Calculated properties

[r2SCAN] GaAs (F-43m), ordered alloy with boron at a site fraction x = 1/8 on the gallium sublattice, charge-neutral Ga7BAs8 cell with F-43m symmetry, under [111] uniaxial tensile stress, remaining stresses zero (remark: the structure may change to another form before the highest stress): longest B-As distance (among the unstrained crystal's neighbours, at the highest stress) = 3.64 Å